Calculated properties

1. GeS [P3m1]: PBEsol on HSE06 bands with spin–orbit coupling (remark: doubtful) electron mobility (∥ c, 300 K) 68.41 cm²/(V s), electron mobility μ_e normal to the strain plane at 300 K 68.41 cm²/(V s)
2. BaGeP₂ [I4̄2d]: PBEsol on HSE06 bands with spin–orbit coupling (remark: doubtful) electron mobility (∥ c, 300 K) 105.4 cm²/(V s)